Calculated properties

t-phase Hf₀.₇₅Zr₀.₂₅O₂ (space group P42/nmc) with 6.25 cation% Ge, stress-free, one quasi-random Hf23Zr7Ge2O64 cell | PBEsol (remark: the same calculation in r2SCAN+rVV10 missed its lab check; the tetragonal cell is distorted, and is tetragonal only on average; the cell is held, and may deform if free) | direction-averaged clamped-strain static permittivity: 47.2 | minimum principal value of the static relative permittivity tensor at fixed strain: 20.1 | intermediate principal clamped static permittivity ε^S: 52.1 | largest principal static dielectric constant at fixed strain: 69.4
4H-silicon carbide (space group P6₃mc), defect pair of substitutional vanadium on the silicon site and a fluorine interstitial defect, 4H polytype, charge -1, spin 1/2, on the hexagonal site of Si, about Cs symmetry, nucleus: Si with 4 C at 1.84 to 1.89 Å, 3.11 Å from the atom with the most spin, mean of 2 alike | HSE06 (remark: a mean over unlike nuclei or directions) | spin density integrated over the atom's Voronoi cell: 0.004 electrons | s-orbital spin population in the atom's PAW sphere: 0.002 electrons | integrated p spin density inside the atomic PAW sphere: 0.003 electrons
free-standing 6-cation-layer (100) slab of body-centred tetragonal P42/mnm AlN, indexed on a 5.3 × 5.3 × 3.1 Å cell, 2×1 cell, with 2 HF taken up on each face per 33 Å² cell | one-shot HSE06 on r2SCAN+rVV10 orbitals and geometries (remark: not checked against measurements; sensitive to the arrangement of H; the k-mesh can miss a band edge) | electron affinity from the bulk CBM, averaged over both surfaces: 3.90 eV
one In atom on free-standing monolayer h-BN with a single B vacancy, at 2% biaxial tension | rev-vdW-DF2 on r2SCAN+rVV10 geometries (remark: the same calculation in r2SCAN+rVV10 missed its lab check) | most favorable site energy, adatom on the perfect sheet as reference: -5.53 eV | energy difference between the penetration transition state and an adatom on the pristine sheet, positive if the transition state is higher: -4.69 eV
pristine (1̄11) facet of m-ZrO₂, intact adsorbed MoOCl4, coverage 0.75 per nm² | r2SCAN on r2SCAN+rVV10 geometries (remark: partly dissociated, with a bond stretched by over 18%) | adsorption-induced vacuum level shift ΔE_vac (relative to the surface without adsorbate): 0.81 eV
α-AlF₃(011̄2), six-coordinated site, reaction Al(NH2)2* + F* + NH3(g) → Al(NH2)3* + HF(g) at a top Al atom (originally bonded to 6 F), 1.92 nm² cell | r2SCAN+rVV10 (remark: not checked against measurements) | ligand-uptake reaction energy: 0.85 eV
indium on the arsenic site near the HfO₂/indium-terminated InAs(001) interface, 1.1 Å into the InAs from interface 2, the lower cation-terminated (001) face of InAs against HfO2, at a site bonded to 4 In | r2SCAN (remark: one site in one model; one charge is only metastable; the same calculation in HSE06 missed its lab check) | 0/-1 trap level above the InAs valence band edge: 0.48 eV | -1/-2 trap level above the InAs valence band edge: 0.58 eV
reaction Al(Me-amd)(C2H5)2* → Al(Me-amd)(C2H5)* + C2H5* on Al-terminated NiAl(100), Me-amd: N,N'-dimethylacetamidinate | harmonic transition-state theory on r2SCAN+rVV10//rev-vdW-DF2 (remark: the same calculation in rev-vdW-DF2 missed its lab check on barriers) | common logarithm of the rate constant of the back reaction in s⁻¹ per site, at 300 °C and unit coverages: 2.2 | log10 of the reactive uptake coefficient per gas-surface collision at T = 300 °C: 0.0